MnSe (Fm-3m), (001) surface, 10.2 Å film
functional: GGA-PBE
total magnetic moment per atom: 2.06 μB/atom

vanadium niobium sulfide (VNbS4) (No. 6)
functional: LDA
total magnetic moment per atom: 0.00 μB/atom

MnCoPdNi intermetallic (No. 25), (110) face, 4.2 Å film
functional: BLYP
total magnetic moment per atom: 1.65 μB/atom

CoPd, (11-20) film, about 8 Å thick, with Fe for the outermost Pd
functional: GGA-PBE
total magnetic moment per atom: 1.52 μB/atom

Co2Cu3 (Immm), (001) surface, 6.1 Å film
functional: GGA-PBEsol
total magnetic moment per atom: 0.66 μB/atom

CdFeBr4 (C2/m)
functional: HSE
total magnetic moment per atom: 0.67 μB/atom

chromium telluride (CrTe), (10-10)-cut slab, about 10 Å thick, with S for the outermost Te
functional: LDA
total magnetic moment per atom: 1.82 μB/atom

bcc Fe(111) (No. 229), 9.8 Å film
functional: GGA-PBE
total magnetic moment per atom: 2.38 μB/atom

CoNi intermetallic (No. 187), (11-20) face, 7.3 Å film
functional: r²SCAN
total magnetic moment per atom: 1.33 μB/atom

strontium iron palladium germanide (SrFePdGe2) (No. 119), (100) face, 8.5 Å film
functional: GGA-PBEsol
total magnetic moment per atom: 0.37 μB/atom

AlVSe2Te2 (Pm), sheet, 2 layers
functional: PBE+D3(BJ)
total magnetic moment per atom: 0.14 μB/atom

MnZnTe2 (R3m), (11-20) surface, 8.7 Å film
functional: GGA-PBEsol
remark: not the ground state
total magnetic moment per atom: 1.25 μB/atom